Computed values

formula	case	functional	lowest optical phonon at the zone centre (negative if imaginary) [cm⁻¹]	mean lattice thermal conductivity at 300 K [W/(m K)]	lattice thermal conductivity across the c axis at 300 K [W/(m K)]	lattice thermal conductivity along the c axis at 300 K [W/(m K)]	mean lattice thermal conductivity at 300 K with a single isotope of each element [W/(m K)]
3R-AgAlO2	at 3 gigapascals	r2SCAN	94.67	52.41	56.03	45.15	53.08